DFT results

Q: What does r2SCAN+rVV10 give for vacancy-compensated Ca-doped Pca2₁ Hf0.5Zr0.5O2, Ca on 3.12% of cation sites and vacancies on 1.56% of O sites (on a (111) polar-phase template at -2% epitaxial strain, in its own energetically favored orientation, one Zr16Hf15CaO63 quasirandom configuration) (remark: not checked against measurements)?
A: The total energy relative to the ferroelectric orthorhombic (Pca2_1) film is 0.0 meV per formula unit.

Task: estimate the LAK on r2SCAN geometries result for a Ga atom (bonded to 4 O; 3.72 Å from the defect) at an O vacancy holding one H (charge -1; as H on metal; the missing O was bonded to 1 In and 2 Zn; nearest metals Zn at 1.9 Å, Zn at 2.3 Å, Zn at 2.9 Å, In at 2.9 Å and Zn at 3.3 Å) in amorphous indium gallium zinc oxide with an atomic ratio of In:Ga:Zn = 1:1:2 (remark: such values missed their lab check; a learned potential made the glass; it may ionize in a larger cell; metals trap two of the electrons, and in HSE06 such forms are almost never as stable as charge +1; includes a lasting rearrangement of the glass).
Answer: ⁷¹Ga C_Q 15.4 MHz

Q: What does PBEsol ΔSCF on r2SCAN+rVV10 geometries give for a surface Ga atom (bonded to 4 O, and to F of the adsorbate; 0.9 Å below the adsorbate-free surface's top heavy atom) beside reacted XeF2 (split into Xe (on Zn) and 2 × F (on Ga)) on clean amorphous InGaZnO4 surface (adsorbed at an areal density of 0.86/nm²) (remark: its lab check passed, but had no case like this; one small patch, and a learned potential made the glass; its calibration, in a metal, may not carry over; other products may be lower)?
A: The Ga 2p3/2 binding energy (referenced to the vacuum level of the adsorbate-free surface, calibrated to one measured line) is 1123.50 eV.

Task: estimate the DFT-PBEsol result for Mo substituting for Co at the Σ11 (113)[1-10] symmetric tilt grain boundary in fluorite CoSi2 (one solute atom per 0.94 nm²) (remark: not checked against measurements).
Answer: E_seg at the most stable segregation site, relative to a substitutional site in bulk CoSi2 (negative if bound) -1.57 eV

Task: estimate the r2SCAN-D4//ωB97X-D3(BJ) result for gaseous Zr(CF3)Cl3 (name: trichloro(trifluoromethyl)zirconium) (remark: not checked against measurements).
Answer: vertical ionization potential 10.65 eV, adiabatic IE with rearrangement upon ionization 9.38 eV, electron affinity at the fixed neutral geometry 1.35 eV, electron affinity E(optimized neutral) − E(optimized anion) 1.92 eV and anion VDE 2.38 eV

Task: estimate the ωB97M-V//ωB97X-D3(BJ) result for the gas-phase dissociation RuCl2(CO)4⁺ → RuCl2(CO)3⁺ + CO (remark: not checked against measurements).
Answer: dissociation energy at 0 K 1.32 eV

Q: What does r2SCAN+rVV10 give for charge-compensated Mg-doped tetragonal ZrO2 (P42/nmc) with Mg on 6.25% of cation sites and vacancies on 3.12% of O sites (0 GPa, Zr30Mg2O62 quasirandom supercell, single configuration)?
A: The cell volume divided by the number of cation sites is 33.30 Å3.

Q: What does DFT (r2SCAN) give for the Σ3 (111)[1-10] symmetric tilt grain boundary in bcc W (uniaxial strain along the GB normal at 0 K with no lateral strain, 30-site bicrystal supercell, shortest dimension 4.5 Å, 14 Å between GBs, E_cut = 520 eV, zero strain at the clean bicrystal length, positive in tension)?
A: The tensile stress at 18% strain is 42.6 GPa, the tensile stress at 21% strain is 45.3 GPa, the tensile stress at 22.5% strain is 46.2 GPa and the tensile stress at 23.25% strain is 46.6 GPa.